Computed values

Compound	Space group	Case	Method	Enthalpy of formation [eV atom⁻¹]	measured
ZnTiTa₂O₈ (zinc titanium tantalum oxide)	P2	-	r²SCAN	-2.92	-
HgIn₄As₄Se	R3m	-	HSE06+D3	-0.29	-
Bi₄InSe₇ (bismuth indium selenide)	P3m1	-	r²SCAN+rVV10	-0.47	-
CaW₁₅Rh₄₈ intermetallic	Fmm2	-	r²SCAN	-0.28	-
ZrCuSn intermetallic	Pnma	-	r²SCAN+rVV10	-0.46	-
CaPtCd₂ intermetallic	Cmcm	-	r²SCAN	-0.63	-
La₂ReO₅ (lanthanum rhenium oxide)	I4/m	-	HSE06	-2.89	-
Cs₃As₂Br₉ (cesium arsenic bromide)	P-3m1	-	r²SCANh	-1.24	-
Y₁₇NiZr₆O₃₆ (yttrium nickel zirconium oxide)	P1	-	r²SCAN	-3.65	-
V₃Sn intermetallic	Cmcm	-	r²SCAN	-0.12	V3Sn (cubic, Pm-3n): formation enthalpy -66.9 kJ/mol (298 K)
LiBiS2	R-3m	no spin	r²SCAN	-0.85	-
MgCdSn₂As₄ (magnesium cadmium tin arsenide)	I-4	-	r²SCAN+rVV10	-0.29	-